r2SCAN+U run on HfVO₄ in C2/m (remark: the magnetic order is undecided) finished: net moment = 0.17 μB per atom
r²SCAN run on ZrTi₄Mo in P-3m1 finished: energy of formation = 0.06 eV per atom
GGA-PBEsol run on ordered Hf₀.₇₅Zr₀.₂₅O₂ in P-42m finished: shear modulus = 69 GPa, Young's modulus = 185 GPa
r²SCAN run on aluminum nitride in F-43m, temperature: 300 finished: lattice thermal conductivity in its best direction at 300 K by the Boltzmann equation in r2SCAN = 312.63 W/(m K), mean lattice thermal conductivity with one isotope of each element at 300 K by the Boltzmann equation in r2SCAN = 312.96 W/(m K), share of the heat-carrying phonons' scattering that is by four-phonon collisions at 300 K by the Boltzmann equation in r2SCAN = 2.0 %, free path beyond which half of the heat is carried at 300 K by the Boltzmann equation in r2SCAN = 170.2 nm, lattice thermal conductivity along a at 300 K by the Boltzmann equation in r2SCAN = 312.63 W/(m K), lattice thermal conductivity along b at 300 K by the Boltzmann equation in r2SCAN = 312.63 W/(m K) [measured: AlN (P63mc): thermal conductivity 260 W/(m K) (substrate ceramic)]
r²SCAN run on WRe₈C in P3m1 finished: bulk modulus = 382 GPa
r²SCAN run on PdZn₅ in P-62m finished: shear modulus = 46 GPa, Young's modulus = 122 GPa
r2SCAN+rVV10 run on Hg₃Mo₈Se₁₆ in R3m finished: bulk modulus = 42 GPa
r2SCAN+U run on Mn2HF3 in C222 finished: energy of formation = -2.14 eV per atom
r²SCAN run on Pd₃SnO₈ in P2/m finished: volume = 12.7 Å³ per atom
HSE run on Ga3OBr5 in P-1 finished: calculated band gap = 4.12 eV
HSEsol run on BeAl3As3Te in Pmn21 finished: energy of formation = -0.54 eV per atom
r²SCAN run on CrPd2 in Immm finished: density = 9.98 g/cm³, energy above competing phases = -3 meV/atom, cohesive energy = 4.06 eV/atom, states at Fermi level = 0.80 per eV per atom